According to MACE-MPA-0 (machine-learned potential), K3Na2AuO2Te (space group P-4m2) has an average volume per atom of 27.5 Å^3/atom. At the PBEsol level, InVSbF6 (space group P3, trigonal) (spins up-up-down) shows a magnetic moment of 0.11 Bohr magnetons per atom. At the PBEsol level, Sb2CrO2S3 (space group I4/mmm, tetragonal) (spins alternating (101) planes) shows a magnetic moment of 0.00 Bohr magnetons per atom. According to BEEF-vdW, SnAu2U (space group R-3m, rhombohedral) has an electronic density of states near the Fermi level (within about 0.4 eV) of 1.283 states/eV per atom and a maximum site-projected spin moment of 2.451 μ_B. At the rVV10 level, C28H14Cl2N4 (space group P-1, triclinic) (+0.75% biaxial strain in the (001) plane) (remark: without LO-TO splitting) shows an ω_max(Γ) of 3122 cm^-1. According to r2SCAN, Sc4PdCu2Ga (space group R-3m) (+1% biaxial strain in the (11-20) plane, other dimensions held) has an electronic density of states near the Fermi level (within about 0.2 eV) of 0.678 states/eV per atom, a strain-induced change in total energy of 2.288 meV per atom and a mean in-plane stress σ_∥ (positive = tensile) of 2.190 GPa. At the PBEsol+DMFT level, MnTaSe5 (space group P2_1/m, monoclinic) (remark: not the ground state) shows a maximum dynamically screened moment of a d shell in the paramagnetic state of 3.639 μ_B and a largest instantaneous d-shell magnetic moment of 3.795 μ_B. According to PET-OMat-S (machine-learned potential), FeAg3 (space group Pm-3m) (remark: not the ground state; without LO-TO splitting) has an ω_max(Γ) of 175 cm^-1. At the vdW-DF-cx level, Ru2B3 (space group P6_3/mmc, hexagonal) (at 15 GPa) shows a calculated energy gap of 0.00 eV. At the HSE06 level, GaGeTe3 (space group P-31m) shows a calculated minimum direct energy gap of 0.761 eV. According to PET-OMAD-S (machine-learned potential), Al6Sc2AsP3 (space group Amm2, orthorhombic) (remark: doubtful: it relaxed to a cell whose proportions differ from the given one's by over 8%; without LO-TO splitting) has an ω_max(Γ) of 359 cm^-1. According to SevenNet-0 (machine-learned potential), RuHf2Ge (space group P2_1/m, monoclinic) has a modulus of rigidity (Hill average) of 26.50 GPa, a VRH Young's modulus of 74.18 GPa, a VRH Poisson's ratio of 0.400, a longitudinal sound velocity v_l (polycrystalline) of 3.635 km/s, a v_t (polycrystal) of 1.487 km/s and an elastic Debye temperature θ_D of 189.9 K.